DFT results

AsCsZn (#187) was studied in r²SCAN+rVV10, where its effective mass of holes in the a–b plane equals 0.30 mₑ and its effective hole mass along the crystallographic c axis equals 13 mₑ.

Within r²SCAN+rVV10, C2H6O2S (Cmcm) is found to have an effective hole mass along the crystallographic c axis of 1.2 mₑ, a hole effective mass along [010] of 5.3 mₑ and an effective mass of holes in the a direction of 8.4 mₑ.

Within r²SCAN+rVV10, BeCN₂ (#8) is found to have a hole effective mass along [010] of 0.41 mₑ and an effective hole mass along the crystallographic c axis of 1.8 mₑ.

Ga2AlSb3 (I-4m2) was studied in r²SCAN+rVV10, where its effective mass of holes in the a–b plane equals 0.31 mₑ and its effective hole mass along the crystallographic c axis equals 0.32 mₑ.

LiRhS₂ (#164) was studied in r²SCAN, where its effective mass of holes in the a–b plane equals 1.1 mₑ and its effective hole mass along the crystallographic c axis equals 1.8 mₑ.

Within r²SCAN, K4CaF6 (R-3c) is found to have an effective mass of holes in the a–b plane of 34 mₑ and an effective hole mass along the crystallographic c axis of 42 mₑ.

Within r²SCAN+rVV10, Ba₅O₂Sb₂ (#12) is found to have an effective hole mass along the crystallographic c axis of 0.80 mₑ, a hole effective mass along [010] of 5.2 mₑ and a mh* (⊥ bc plane) of 7.0 mₑ.

Within r²SCAN+rVV10, Cl₈Cu₂TlZr (#2) is found to have an effective mass of holes in the a direction of 2.5 mₑ and a hole effective mass at 9° from the c axis of 24 mₑ.

Within r²SCAN, BeCrCsS₃ (#63) is found to have an effective mass of holes in the a direction of 0.80 mₑ, an effective hole mass along the crystallographic c axis of 2.8 mₑ and a hole effective mass along [010] of 14 mₑ.

Within r²SCAN, ZnSeO4·H2O (C2/c) is found to have a hole effective mass along [010] of 1.8 mₑ, a hole effective mass at 7° from the c axis of 2.5 mₑ and a hole effective mass at 7° from the a* axis of 16 mₑ.

Within r²SCAN+rVV10, C₂₈H₂₄N₂O₂S (#5) is found to have a hole effective mass along [010] of 9.8 mₑ and a hole mass 16° off the ab-plane normal of 46 mₑ.

O₇P₂Sr₂ (#12) was studied in r²SCAN, where its hole effective mass along [010] equals 2.3 mₑ, its effective mass of holes along c* equals 2.7 mₑ and its effective mass of holes in the a direction equals 13 mₑ.

SrAgSBr (R-3m) was studied in r²SCAN+rVV10, where its effective mass of holes in the a–b plane equals 2.6 mₑ and its effective hole mass along the crystallographic c axis equals 3.0 mₑ.

Within r²SCAN, CuLaO₃ (#40) is found to have an effective mass of holes in the a direction of 3.7 mₑ, a hole effective mass along [010] of 6.6 mₑ and an effective hole mass along the crystallographic c axis of 11 mₑ.

Cl₆OSr₄ (#186) was studied in r²SCAN+rVV10, where its effective mass of holes in the a–b plane equals 11 mₑ and its effective hole mass along the crystallographic c axis equals 6.1 mₑ.

Within r²SCAN, K₂Na₂Sb₂F₁₀·3H₂O (#63) is found to have a hole effective mass along [010] of 8.8 mₑ, an effective hole mass along the crystallographic c axis of 8.8 mₑ and an effective mass of holes in the a direction of 9.5 mₑ.

P₄Si₂Sr₃ (#15) was studied in r²SCAN+rVV10, where its hole eff. mass (3° from a) equals 0.87 mₑ, its hole mass 3° off the ab-plane normal equals 2.4 mₑ and its hole effective mass along [010] equals 2.5 mₑ.

CoGaNiO₄ (#91) was studied in r²SCAN+U, where its effective mass of holes in the a–b plane equals 7.1 mₑ and its effective hole mass along the crystallographic c axis equals 2.2 mₑ.

FGeN (#36) was studied in r²SCAN+rVV10, where its effective hole mass along the crystallographic c axis equals 0.77 mₑ, its hole effective mass along [010] equals 4.6 mₑ and its effective mass of holes in the a direction equals 6.3 mₑ.

La₂Ni₂O₅ (#15) was studied in r²SCAN+U, where its hole effective mass along [010] equals 2.3 mₑ, its effective mass of holes in the a direction equals 3.2 mₑ and its effective mass of holes along c* equals 7.2 mₑ.

Within r²SCAN, Na₄O₉Si₃Sr (#155) is found to have an effective mass of holes in the a–b plane of 15 mₑ and an effective hole mass along the crystallographic c axis of 7.6 mₑ.

Ag₂AsCl₅ (#1) was studied in r²SCAN+rVV10, where its hole eff. mass (14° from a) equals 0.54 mₑ and its effective hole mass 11° away from the [1−10] direction equals 1.4 mₑ.

C2H5Cu2N5O5S (P21/c) was studied in r²SCAN+rVV10, where its hole eff. mass (10° from a) equals 8.3 mₑ and its hole effective mass along [010] equals 16 mₑ.

Within r²SCAN+U, Ca₃Cr₂LaO₁₂Ti₂ (#1) is found to have an effective hole mass 9° away from the [1−10] direction of 1.1 mₑ and a hole effective mass at 9° from the c axis of 1.6 mₑ.